{"formula": "InGaZnO₄ (amorphous)", "case": "O atom (neighbours Ga at 1.93 Å (which has 5 O), Zn at 2.15 Å (4 O), In at 2.23 Å (6 O), In at 2.23 Å (4 O); 2.47 Å from the defect) at an O vacancy (charge +2; the missing O was bonded to 1 In, 1 Ga and 1 Zn; nearest metals Ga at 2.1 Å, Zn at 2.1 Å, In at 2.5 Å, Ga at 3.0 Å and Zn at 3.4 Å), spectral broadening 1 eV, measured ZnO peak used as the energy calibration standard", "xc": "r²SCAN with a full core hole", "remark": "not checked against measurements; a learned potential made the glass", "peak cross-section of the O K-edge absorption (1st of 4 peaks) [Mb]": 1.14, "peak cross-section of the O K-edge absorption (2nd of 4 peaks) [Mb]": 0.99, "peak cross-section of the O K-edge absorption (3rd of 4 peaks) [Mb]": 0.56, "peak cross-section of the O K-edge absorption (4th of 4 peaks) [Mb]": 0.46}